optB86b-vdW predicts that a bilayer of WSiGeN4 (N-Ge-N-W-N-Si-N from the bottom) on WSiGeN4 (N-Si-N-W-N-Ge-N from the bottom) in AbBcBbA CbBaBbC stacking (sites lettered from the bottom, anions in capitals) (remark: not checked against measurements) has a VBM relative to the vacuum level above of -5.068 eV and a CBM energy referenced to the top-surface vacuum level of -3.496 eV.
DFT-LDA predicts that a bilayer of SnSSe (Se-Sn-S from the bottom) on ZrSe2 in AbC AbC stacking (sites lettered from the bottom, anions in capitals, strained to a common lattice) (remark: not checked against measurements; rough, as the gap is nearly or fully closed) has a VBM relative to the vacuum level above of -5.964 eV and a CBM energy referenced to the top-surface vacuum level of -5.837 eV.
HSE06 on r²SCAN+rVV10 geometries gives bilayer In₂S₃ in the α-In₂Se₃ structure with oppositely polarized layers (tetrahedral sides inward, AcBbA BcCaB stacking) (at +4% biaxial strain, sites lettered from the bottom, anions in capitals) (remark: not checked against measurements) an E_v(K) vs. top-surface vacuum level of -7.748 eV, a proportion of the valence-band-edge state localised in layer 1 from the bottom of 100 %, a proportion of the valence-band-edge state localised in layer 2 from the bottom of 0.00 %, an E_CBM(Γ) − E_vac (top side) of -6.193 eV, a contribution of layer 1 from the bottom to the conduction band minimum of 43 % and a contribution of layer 2 from the bottom to the conduction band minimum of 57 %.
optB86b-vdW gives a parallel bilayer of CaI2 in AbC AbC stacking (sites lettered from the bottom, anions in capitals) (remark: not checked against measurements) a VBM relative to the vacuum level above of -6.739 eV and a CBM energy referenced to the top-surface vacuum level of -3.034 eV.
r²SCAN+rVV10 gives a 5-layer stack of H-MoTe2 in AbA BcB CaC BcB CaC stacking (sites lettered from the bottom, anions in capitals) (remark: not checked against measurements) an E_v(Γ) vs. top-surface vacuum level of -5.015 eV, a proportion of the valence-band-edge state localised in layer 1 from the bottom of 2 %, a proportion of the valence-band-edge state localised in layer 2 from the bottom of 20 %, a proportion of the valence-band-edge state localised in layer 3 from the bottom of 45 %, a proportion of the valence-band-edge state localised in layer 4 from the bottom of 28 % and a proportion of the valence-band-edge state localised in layer 5 from the bottom of 5 %.
DFT-LDA predicts that a bilayer of GaSe-type In2SeTe (Se-In-In-Te from the bottom) in AbbA CaaC stacking (sites lettered from the bottom, anions in capitals) (remark: not checked against measurements) has a VBM relative to the vacuum level above of -5.246 eV and a CBM energy referenced to the top-surface vacuum level of -4.461 eV.
HSE06 on r²SCAN+rVV10 geometries gives an NbOI2-type monolayer of NbOFCl (F above, Cl below) (relaxed from a polar start) (remark: not checked against measurements; another form is lower than the polar one) a valence band maximum relative to the vacuum above (at 0.62 of the way from X to S) of -7.304 eV and a CB edge position (Y point) vs. top vacuum level of -5.715 eV.
rev-vdW-DF2 with spin-orbit coupling gives a bilayer of MoSiGeN4 (N-Si-N-Mo-N-Ge-N from the bottom) in AbBcBbA CbBaBbC stacking (sites lettered from the bottom, anions in capitals) (remark: not checked against measurements) a valence band maximum with respect to the top-side vacuum level, at 0.03 of the Γ→K distance of -5.949 eV, a proportion of the valence-band-edge state localised in layer 1 from the bottom of 2 %, a proportion of the valence-band-edge state localised in layer 2 from the bottom of 98 %, a CB edge position (K point) vs. top vacuum level of -5.101 eV, a contribution of layer 1 from the bottom to the conduction band minimum of 100 % and a contribution of layer 2 from the bottom to the conduction band minimum of 0.00 %.
HSE06 on r²SCAN+rVV10 geometries gives HfSSe (Se-Hf-S upward) on SnS₂, AbC BaC stacked heterobilayer (sites lettered from the bottom, anions in capitals, strained to a common lattice) (remark: not checked against measurements) an E_v(Γ) vs. top-surface vacuum level of -6.315 eV, a proportion of the valence-band-edge state localised in layer 1 from the bottom of 0.00 %, a proportion of the valence-band-edge state localised in layer 2 from the bottom of 100 %, an E_C(M) − E_vac,top of -4.969 eV, a contribution of layer 1 from the bottom to the conduction band minimum of 95 % and a contribution of layer 2 from the bottom to the conduction band minimum of 5 %.
r²SCAN+rVV10 gives a HfSSe (Se-Hf-S from the bottom) on HfSe₂ bilayer in AbC BcA stacking (sites lettered from the bottom, anions in capitals, strained to a common lattice) (remark: not checked against measurements) an E_v(Γ) vs. top-surface vacuum level of -5.742 eV, a proportion of the valence-band-edge state localised in layer 1 from the bottom of 99 %, a proportion of the valence-band-edge state localised in layer 2 from the bottom of 1 %, an E_C(M) − E_vac,top of -5.004 eV, a contribution of layer 1 from the bottom to the conduction band minimum of 50 % and a contribution of layer 2 from the bottom to the conduction band minimum of 50 %.
HSE06 on r²SCAN+rVV10 geometries gives an antiparallel bilayer of GeI2 in AbC AcB stacking (sites lettered from the bottom, anions in capitals) (remark: not checked against measurements) a valence band maximum with respect to the top-side vacuum level, at 0.24 of the Γ→K distance of -6.238 eV, a proportion of the valence-band-edge state localised in layer 1 from the bottom of 52 %, a proportion of the valence-band-edge state localised in layer 2 from the bottom of 48 %, an E_CBM(Γ) − E_vac (top side) of -3.533 eV, a contribution of layer 1 from the bottom to the conduction band minimum of 48 % and a contribution of layer 2 from the bottom to the conduction band minimum of 52 %.
rev-vdW-DF2 with spin-orbit coupling gives 4-layer GaS in the AbbA-BccB-AbbA-BaaB stacking order (sites lettered from the bottom, anions in capitals) (remark: not checked against measurements) a valence band maximum with respect to the top-side vacuum level, at 0.10 of the Γ→K distance of -5.915 eV, a proportion of the valence-band-edge state localised in layer 1 from the bottom of 14 %, a proportion of the valence-band-edge state localised in layer 2 from the bottom of 38 %, a proportion of the valence-band-edge state localised in layer 3 from the bottom of 35 %, a proportion of the valence-band-edge state localised in layer 4 from the bottom of 12 % and an E_CBM(Γ) − E_vac (top side) of -4.166 eV.
optB86b-vdW gives a bilayer of ZrSSe (S-Zr-Se from the bottom) on ZrSe2 in AbC BcA stacking (sites lettered from the bottom, anions in capitals, strained to a common lattice) (remark: not checked against measurements) a VBM relative to the vacuum level above of -5.715 eV and a CBM energy referenced to the top-surface vacuum level of -5.502 eV.
r²SCAN+rVV10 predicts that a 4-layer stack of WSi2N4 in AbBcBbA CaAbAaC AbBcBbA BcCaCcB stacking (sites lettered from the bottom, anions in capitals) (remark: not checked against measurements) has an E_v(Γ) vs. top-surface vacuum level of -4.922 eV, a proportion of the valence-band-edge state localised in layer 1 from the bottom of 6 %, a proportion of the valence-band-edge state localised in layer 2 from the bottom of 87 %, a proportion of the valence-band-edge state localised in layer 3 from the bottom of 7 %, a proportion of the valence-band-edge state localised in layer 4 from the bottom of 0.00 % and a CB edge position (K point) vs. top vacuum level of -2.960 eV.
rev-vdW-DF2 predicts that an InS monolayer with the GaSe structure on polar monolayer In₂S₃ with the α-In₂Se₃ structure (1×1 on 1×1 cells, the polar layer strained to fit, the polar layer's dipole towards GaSe-type InS, which lies on its fourfold side) (remark: not checked against measurements) has a VBM relative to the vacuum level above of -5.756 eV and a CBM energy referenced to the top-surface vacuum level of -4.966 eV.
r²SCAN+rVV10 gives a parallel bilayer of boron phosphide in Ab Bc stacking (sites lettered from the bottom, anions in capitals) (remark: not checked against measurements) a valence band maximum with respect to the top-side vacuum level, at 0.97 of the Γ→K distance of -5.219 eV, a proportion of the valence-band-edge state localised in layer 1 from the bottom of 90 %, a proportion of the valence-band-edge state localised in layer 2 from the bottom of 10 %, a CB edge position (K point) vs. top vacuum level of -4.259 eV, a contribution of layer 1 from the bottom to the conduction band minimum of 0.00 % and a contribution of layer 2 from the bottom to the conduction band minimum of 100 %.
DFT-LDA predicts that NbOI₂-type TaOClBr monolayer, Cl above / Br below (relaxed from a polar start) (remark: not checked against measurements; it has no polar well) has a VBM relative to the vacuum level above of -5.886 eV and a CBM energy referenced to the top-surface vacuum level of -5.080 eV.
DFT-LDA gives a bilayer of HfSSe (S-Hf-Se from the bottom) on ZrS2 in AbC BaC stacking (sites lettered from the bottom, anions in capitals, strained to a common lattice) (remark: not checked against measurements) a VBM relative to the vacuum level above of -5.819 eV and a CBM energy referenced to the top-surface vacuum level of -5.616 eV.
rev-vdW-DF2 gives a bilayer of SnSSe (S-Sn-Se from the bottom) on SnSSe (Se-Sn-S from the bottom) in AcB CbA stacking (sites lettered from the bottom, anions in capitals) (remark: not checked against measurements) a VBM relative to the vacuum level above of -6.182 eV and a CBM energy referenced to the top-surface vacuum level of -5.537 eV.
r²SCAN+rVV10 gives a bilayer of H-MoSeTe (Se-Mo-Te from the bottom) on H-MoSeTe (Te-Mo-Se from the bottom) in AbA BcB stacking (sites lettered from the bottom, anions in capitals) (remark: not checked against measurements) an E_v(Γ) vs. top-surface vacuum level of -4.383 eV, a proportion of the valence-band-edge state localised in layer 1 from the bottom of 47 %, a proportion of the valence-band-edge state localised in layer 2 from the bottom of 53 %, a CB edge position (K point) vs. top vacuum level of -3.639 eV, a contribution of layer 1 from the bottom to the conduction band minimum of 100 % and a contribution of layer 2 from the bottom to the conduction band minimum of 0.00 %.
HSE06 on r²SCAN+rVV10 geometries predicts that a heterostructure of monolayer ZrSe₂ on polar monolayer CuBiP₂Se₆ (√3×√3 on 1×1 cells, rotated by 30°, the polar layer strained to fit, the polar layer's dipole away from ZrSe2, which lies on its side without the Cu) (remark: not checked against measurements) has a VBM w.r.t. upper vacuum, at Γ (folded supercell zone) of -6.210 eV, a proportion of the valence-band-edge state localised in layer 1 from the bottom of 0.00 %, a proportion of the valence-band-edge state localised in layer 2 from the bottom of 100 %, an E_C − E_vac,top at M (supercell folded Brillouin zone) of -5.002 eV, a contribution of layer 1 from the bottom to the conduction band minimum of 2 % and a contribution of layer 2 from the bottom to the conduction band minimum of 98 %.
optB86b-vdW gives the SnSe₂/In₂Te₃ heterobilayer with polar α-In₂Se₃-type In₂Te₃ (2×2 on √3×√3 cells, rotated by 30°, the polar layer strained to fit, the polar layer's dipole towards SnSe2, which lies on its fourfold side) (remark: not checked against measurements; rough, as the gap is nearly or fully closed) a VBM relative to the vacuum level above of -5.381 eV and a CBM energy referenced to the top-surface vacuum level of -5.465 eV.
optB86b-vdW predicts that a bilayer of GaSe-type GaInS2 (S-Ga-In-S from the bottom) on SnS2 in AbC BaaB stacking (sites lettered from the bottom, anions in capitals, strained to a common lattice) (remark: not checked against measurements) has a VBM relative to the vacuum level above of -6.673 eV and a CBM energy referenced to the top-surface vacuum level of -5.828 eV.
PBEsol with spin-orbit coupling gives single-layer HfOI₂ with the NbOI₂-type structure (relaxed from a polar start) (remark: not checked against measurements; it has no polar well) an E_v(Γ) vs. top-surface vacuum level of -5.537 eV and an E_CBM(Γ) − E_vac (top side) of -4.464 eV.